4H-SiC (P6$_3$mc), Ni dopant on a Si site (Ni$_\text{Si}$), 4H, Si(h) site, charge state -1, 3 unpaired electrons, free-carrier scattering neglected, directionally averaged by PBEsol (partly with r²SCAN force constants) + T-matrix and Boltzmann transport (remark: the same calculation in r2SCAN missed its lab check on dopants that give free carriers; the defect's scattering is probably a little low; leaves out scattering by the defect's spin or reorientation; from a small supercell, whose images affect the defect strongly) -> lattice heat conductivity for 1 × 10¹⁷ defects per cubic centimetre at 300 K 424 W/m·K, κ$_L$ at 300 K with 1 × 10¹⁸ defects/cm³ 412 W/m·K, phonon thermal conductivity at 300 K and a defect density of 1 × 10¹⁹ cm⁻³ 345 W/m·K, lattice thermal conductivity (LTC) with 1 × 10^20 defects/cm^3 at T = 300 K 205 W/m·K, phonon thermal conductivity at 300 K and a defect density of 1 × 10²¹ cm⁻³ 94.7 W/m·K